{"compound": "tetragonal PdF2", "method": "r2SCAN, with faces that a learned potential relaxed and DFT didn't", "formation energy of a 5 nm nanoparticle from MLIP-relaxed slabs (no DFT relaxation) [eV/atom]": -1.340}
{"compound": "NaScMo2O8", "space_group": "C2/c, no. 15", "method": "r2SCAN meta-GGA", "calculated energy band gap [eV]": 4.15}
{"compound": "Lu2AsTe", "space_group": "R-3m", "system": "(10-14) surface", "method": "DFT (PBE)", "work function [eV]": 3.18}
{"compound": "ScGe", "space_group": "Cmcm", "system": "(001) surface", "method": "r2SCAN meta-GGA", "work function [eV]": 3.70}
{"compound": "ThIr2Si2", "space_group": "P4/nmm, no. 129", "method": "r2SCAN meta-GGA", "atomic volume [Å³/atom]": 17.3}
{"compound": "VW2B4", "space_group": "Immm", "method": "r2SCAN meta-GGA", "ΔE_f [eV/atom]": -0.53}
{"compound": "BaLu4In5(001) surface", "space_group": "P4/mmm, no. 123", "method": "DFT (PBE)", "work function [eV]": 2.05}
{"compound": "HfPdAs", "space_group": "P-62m, no. 189", "method": "r2SCAN meta-GGA", "magnetic moment [μB/atom]": 0.00}
{"compound": "Hf10N13", "space_group": "C2/m, no. 12", "method": "r2SCAN meta-GGA", "density ρ [g/cm³]": 10.75, "cohesion energy [eV/atom]": 7.29, "density of states at the Fermi level [per eV per atom]": 0.047}
{"compound": "Y2GeI2", "space_group": "R-3m, no. 166", "method": "HSE06 hybrid DFT", "calculated minimum direct energy gap [eV]": 1.03}
{"compound": "Gd2Be2O5", "space_group": "C2/c, no. 15", "method": "r2SCAN meta-GGA", "ΔE_f [eV/atom]": -3.34}
{"compound": "Y2RuGa(001) surface", "space_group": "P4/mmm, no. 123", "method": "r2SCAN+rVV10", "surface formation energy [J m⁻²]": 1.47}